Compound; Symmetry; System; Method; Remark; Result
PtNi2Cu3; P3m1; (11-20) surface, 3.9 Å film; PBEsol+DMFT; -; "maximum long-time d-shell magnetic moment in the paramagnetic phase 0.725 μ_B; highest instantaneous on-site magnetic moment of the d electrons 1.031 μ_B; quasiparticle mass enhancement 2.489"
InAuSb2; P3m1; (11-20) facet, t_film = 6.4 Å; r²SCAN; -; surface energy per unit area 0.25 J/m2
YScSe2; P-3m1; (10-10) facet, t_film = 9.9 Å; r2SCAN+SOC; -; surface energy per unit area 0.81 J/m2
CaFePN; P4/nmm; -; HSE; -; density of states within about 0.4 eV of the Fermi energy 0.208 states/eV per atom
Ac2PH2Br; P-3m1; neutral P vacancy, 24-atom cell; optB88-vdW; -; "calculated width of the largest electronic gap close to EF 0.920 eV; calculated E_LUMO − E_HOMO 0.000 eV"
Hf2TaS4Se2; P-3m1; P substituting for S (site 2 of 2), 1 in 16; TM; -; density of states within about 0.4 eV of the Fermi energy 0.272 states/eV per atom
TaCo2Ni; R-3m; (0001) facet, t_film = 12.3 Å; GGA-PBEsol; -; "density of states within about 0.2 eV of the Fermi energy 0.877 states/eV per atom; spin polarization near EF -53.78 %; maximum local spin moment 0.836 μ_B"
SnSi3O8; P-4m2; -; rigid-ion Morse (force field); doubtful: the cell and its end members may not have kept one structure; mixing enthalpy with respect to Fd-3m SiO2 and Fd-3m SnO2 35.12 meV per atom
inverse perovskite Ba3GeO; Pnma; (001) facet, t_film = 11.2 Å; r2SCAN+D3(BJ); -; electron affinity 1.58 eV
Ca2Au3Bi; P6/mmm; scandium dopant on a calcium site (next to 12 Au and 2 Ca), 1 out of 12; LDA; doubtful; density of states within about 0.4 eV of the Fermi energy 0.348 states/eV per atom
CSnPb2; Pmn21; -; GGA-PBEsol; doubtful: the cell and its end members may not have kept one structure; mixing enthalpy with respect to Pmmn CPb3 and Pmmn CSn3 34.16 meV per atom
MnS2O6F2; P-3; sheet, 3 layers; rVV10; -; electron affinity 3.76 eV
AgSb2Te4; R-3m; sheet, 1 layer; HSE06+D3(BJ); doubtful: it includes the strain energy of another functional's geometry; ΔEf 0.00 eV/atom
1T-VS2; P-3m1; C substituting for S, 1 in 18; r2SCAN+D3(BJ); -; ΔE_sub 3.39 eV
Mg2Cd3S3Se2; R3m; (11-20) facet, t_film = 8.3 Å; r²SCAN; -; valence band maximum below the vacuum level 6.14 eV
Sc2In3AlN6; P31m; Si substituting for N (next to 3 In and 1 Sc), 1 in 18; r²SCAN; -; ΔE_sub 4.75 eV